First-principles data

When an Al atom (bonded to 6 O at 1.78 to 2.26 Å; 5.7 Å into the amorphous Al2O3 from the interface) in a stack of amorphous Al$_{2}$O$_{3}$ on the (001) surface of bixbyite In$_{2}$O$_{3}$ is calculated with HSE06 ΔSCF (remark: atoms' shifts narrowly missed their lab check; one small model of the interface; the frozen core made Al's shifts 12% off in test molecules), the core-level Al 2p binding-energy shift (relative to the mean line inside the amorphous Al2O3) is -0.55 eV.
We ran LAK + Boltzmann transport with a constant mean free path on LiPdH (P4/mmm) (r2SCAN structure) (remark: not checked against measurements) and found that its transverse orbital magnetoresistance Δρ/ρ (averaged over three axes, with field times mean free path at 100 T nm) is 0.16 %, its transverse orbital magnetoresistance Δρ/ρ (averaged over three axes, with field times mean free path at 1000 T nm) is 8.7 %, its longitudinal orbital magnetoresistance Δρ/ρ (averaged over three axes, with field times mean free path at 100 T nm) is 0.014 % and its longitudinal orbital magnetoresistance Δρ/ρ (averaged over three axes, with field times mean free path at 1000 T nm) is 0.76 %.
We ran PBE0-D3(BJ)/SMD//B3LYP-D4 on the GeH(GeH$_{3}$)$_{2}$-H + Cl$_{2}$ reaction (Ge–H oxidation, aqueous, Ge cluster model) (3 further explicit waters, etchant at 1 mol/L) (remark: this method missed its lab check) and found that its Gibbs energy of the reactant complex relative to the separated reactants (25 °C) is 24.8 kJ/mol and its Gibbs energy of the product complex relative to the separated reactants (25 °C) is -278.4 kJ/mol.
When Co(CH$_{2}$CHCH$_{2}$) adsorbed on the Co(0001) surface is calculated with rev-vdW-DF2, the net Bader charge on the adsorbate is -0.24 e, the work function change on adsorption (one adsorbate per 0.85 nm²) is -0.90 eV and the highest harmonic wavenumber of the adsorbate is 3041 cm-1.
When the gas-phase dissociative ionization e⁻ + MoCl(CO)4 → MoCl(CO)3⁺ + CO + 2 e⁻ is calculated with ωB97M-V//ωB97X-D3(BJ) (remark: not checked against measurements; far from the other functionals), the thermochemical threshold energy at 0 K is 9.09 eV.
When gaseous Si2⁺ (quartet, cation of: disilicon) is calculated with B2GP-PLYP-D3(BJ)//ωB97X-D3(BJ) (remark: the doublet is spin-contaminated, so the true gap may differ much), the electronic energy of the doublet relative to the quartet is 0.34 eV.
When Cl on O's site in amorphous In-Zn oxide (In:Zn = 1:1) (at an O site originally bonded to Zn at 1.95 Å, In at 2.05 Å, In at 2.11 Å) is calculated with HSE06 (relaxed in HSE06) (remark: a learned potential made the glass; not checked against measurements; one site in one model; includes a lasting rearrangement of the glass), the reaction energy of filling the O vacancy (negative if favourable) (from ½Cl2, charge 0 when empty and +1 when filled, Fermi level at the conduction band minimum) is -1.75 eV and the reaction energy of filling the O vacancy (negative if favourable) (from ½Cl2, charge +2 when empty and +1 when filled, Fermi level at the conduction band minimum) is -1.78 eV.
When anion-substituted rock-salt Al$_{0.75}$Sc$_{0.25}$N with O on 6.25% of the anion sublattice and compensating vacancies on 2.08% of the cation sublattice (no applied stress, one SQS realization with cell contents Al$_{35}$Sc$_{12}$N$_{45}$O$_{3}$) is calculated with LDA (remark: the same calculation in r2SCAN+rVV10 missed its lab check), the energy relative to the wurtzite phase is 52.1 meV per formula unit.
When a Zn atom (bonded to 4 O at 1.90 to 2.11 Å) (the lower in coupling of 2 such) in a-InGaZnO$_{4}$ obtained at a quenching rate of 270 K ps⁻¹ (quenched, defect-free, sample ID 2) is calculated with r²SCAN (remark: such values missed their lab check; a learned potential made the glass), the quadrupole coupling C_Q of ⁶⁷Zn is -25.1 MHz and the field-gradient asymmetry η is 0.89.
When the Be + Si system (two neutral atoms in free space) (lowest-energy spin-unrestricted solution found) is calculated with scalar-relativistic CCSD(T) (remark: unlike r2SCAN's), the net number of unpaired spins (1.2 Å apart) is 0.00.
When the encounter complex in the gas-phase protolytic reaction of TiI4 with CH3OH yielding Ti(CH3O)I3 and HI (spin singlet) is calculated with r2SCAN-D4//ωB97X-D3(BJ) (remark: not checked against measurements), the enthalpy at 298 K relative to the separated reactants is -36.9 kJ/mol.
When *Al(CH3)3 + *RuCl4 → *Al(CH3)3Cl + *RuCl3 on Al-terminated RuAl(100) is calculated with harmonic transition-state theory on r2SCAN+rVV10//rev-vdW-DF2 (remark: the same calculation in rev-vdW-DF2 missed its lab check on barriers; an adsorbate has partly split; a bond is so stretched that an adsorbate may be little more than its pieces; close to its periodic image, so may depend on the cell's size; further bonds break past the saddle), the log10 of the backward rate constant in s⁻¹ (300 °C, per site at unit coverages) is 6.8.
We ran r2SCAN+rVV10 on MeNCH2 adsorbed on bare Cu(111) (adsorbed as the whole molecule, 1.14 per square nanometre) and found that its shortest bond from adsorbate N to surface Cu is 2.04 Å, its largest change in C-N bond length on adsorption is 0.012 Å and its largest change in C-H bond length on adsorption is -0.008 Å.
We ran r2SCAN on r2SCAN+rVV10 geometries on a Si atom (in Cl4Si2; bonded to 2 Cl and Si, and to Ni of the surface) of reacted Si2Cl6 (split into Cl4Si2 (on Ni and Si) and 2 × Cl (on Si)) on clean (010)-oriented NiSi surface (Pnma convention, b shorter than a and c) (adsorption density 0.89 nm⁻²) (remark: the thin slab distorts; the surface is metastable, as it has a lower form; other products may be lower) and found that its Bader charge of Si (ground state) is 1.60 e, its Bader charge of Si (with the core hole, counting its charge) is 0.59 e and its adsorbate's gain of Bader electrons with the core hole (which overstates the charge transfer) is 1.19.
When the reaction Mo(NtBu)2(NMe2)2 → Mo(NtBu)2(NMe2)* + NMe2* (Mo(NtBu)2(NMe2)2 = bis(tert-butylimido)bis(dimethylamido)molybdenum) on a-TiO$_{2}$ with an OH site density of 4.1 sites/nm² (1.46 nm² supercell, gas pressure 10 Pa) is calculated with transition-state theory on optB88-vdW//r2SCAN+rVV10 (remark: r2SCAN+rVV10 missed its lab check on sticking probabilities; a higher saddle may lie on the way; a lower path may exist; one patch of a glass that a learned potential made; the product can fall back, so it assumes a further step that takes 1 s; the saddle covers only part of the step; the saddle may be that of another motion; with estimated vibrations), the log10 of the net rate per site in s⁻¹, ignoring competing reactions (150 °C) is -1.5, the log10 of the net rate per site in s⁻¹, ignoring competing reactions (250 °C) is -4.9, the log10 of the net rate per site in s⁻¹, ignoring competing reactions (350 °C) is -7.2 and the log10 of the net rate per site in s⁻¹, ignoring competing reactions (450 °C) is -8.9.
When the [Au(C$_{2}$H$_{3}$O$_{2}$)(H$_{2}$O)] species in an aqueous medium (linear, singlet, ligand bound by 1 carboxyl O; ligand, in any protonation state: acetate) is calculated with B3LYP-D4/C-PCM with no outer waters, the highest harmonic wavenumber is 3778 cm-1.
We ran HSE06-D3(BJ)//r2SCAN+rVV10 on the ligand transfer F* + SiCl4 → Cl* + SiFCl3, which hands Cl to a top Al atom (originally bonded to 2 O and 2 F) on a-Al$_{2}$O$_{3}$ surface, F surface density 7.2 nm⁻² (lateral cell area of 1.11 nm²) (remark: not checked against measurements; one patch of a glass that a learned potential made; the surface is metastable, as it has a lower form) and found that its adsorption energy before reaction (negative if bound) is -0.66 eV, its reaction energy (from the separated reactants to the separated products) is -0.31 eV, its reaction energy (from the separated reactants to the adsorbed products, before desorption) is -0.74 eV and its desorption energy of the gaseous product is 0.43 eV.
We ran optB88-vdW//r2SCAN+rVV10 on the reaction Mo(CO)6 → Mo(CO)5* + CO at a full inhibitor layer of butanoic acid (bound by nPrCOOH + NH2* → C4H7O2* + NH3; 4.3 per nm²), less one molecule per cell, on NH$_{2}$/NH-terminated amorphous Si$_{3}$N$_{4}$ (4.3 NH$_{2}$/nm², 4.3 NH/nm²) (lateral cell area: 1.16 nm²) (remark: not checked against measurements; its edge-sharing tetrahedra may be unusually reactive; one patch of a glass that a learned potential made; the slab has a lower form) and found that its reaction energy (from the separated reactants to the adsorbed products) is 0.75 eV.
When adsorbed Ir(CF$_{3}$C(O)CC(CF$_{3}$)O)(CO)$_{2}$ on the (111) surface of iridium is calculated with rev-vdW-DF2, the longest C-C bond length within the adsorbate is 1.55 Å and the longest C-F bond length within the adsorbate is 1.36 Å.
When the Ru/o-Hf$_{0.5}$Zr$_{0.5}$O$_{2}$/Ru stack in short circuit ((111)-oriented Pca2_1 film, (0001)-oriented metal) (6 cation layers, ordered alloy, hcp Ru strained to match the film, abrupt interfaces, single domain, P referenced to cubic fluorite, 1/4 extra O per outermost cation at the top interface, P pointing toward that interface) is calculated with TASK on r2SCAN+rVV10 geometries (remark: not checked against measurements), the out-of-plane electric field in the film (negative if it opposes the polarization) is 0.9 MV/cm.
We ran PBEsol + Boltzmann transport on ε-NiIn (P6/mmm) (remark: the same calculation in r2SCAN missed its lab check) and found that its phonon-limited resistivity at 295 K (along a) is 23.1 μΩ cm, its phonon-limited resistivity at 295 K (along c) is 3.41 μΩ cm and its phonon-limited resistivity at 295 K (averaged over directions) is 7.89 μΩ cm.
We ran HSE06 ΔSCF on r2SCAN geometries on a Ga atom (neighbours O at 1.95, 1.96, 1.98 and 1.99 Å; H at 1.72 Å; nearest metal Ga at 3.00 Å; 1.72 Å from the defect) at an O vacancy holding one H (charge +1; as H on metal; the missing O was bonded to 3 Ga; nearest metals Ga at 1.9 Å, Ga at 2.1 Å, Ga at 2.3 Å, In at 3.0 Å and Ga at 3.4 Å) in amorphous indium gallium oxide with an atomic In:Ga ratio of 1:5 (remark: not checked against measurements; a learned potential made the glass; without the cell's charged background, about 0.2 eV higher per unit of positive charge) and found that its core-level Ga 2p binding-energy shift (relative to its element's mean in the defect-free film) is 0.52 eV.
When LuCoGe$_{2}$ (No. 63) (relaxed using the r2SCAN functional, a the shortest axis and b the longest) is calculated with PBEsol + Boltzmann transport with a constant mean free path (remark: the same calculation in r2SCAN missed its lab check; so anisotropic that a polycrystal's value can lie far from the mean), the apparent carrier density from the size of the mean Hall coefficient at 295 K is 3.81 ×10²² cm⁻³ and the Hall mobility at 295 K per nm of mean free path is 1.29 cm²/(V s).
When gaseous SbEt3 (name: triethylantimony) is calculated with ωB97M-V//ωB97X-D3(BJ), the Sb 5p share of the orbital emptied by vertical ionization is 60 %, the C 2p share of the orbital emptied by vertical ionization is 18 %, the Sb 5s share of the orbital emptied by vertical ionization is 13 %, the H 1s share of the orbital emptied by vertical ionization is 6 % and the root-mean-square radius of the orbital emptied by vertical ionization is 1.9 Å.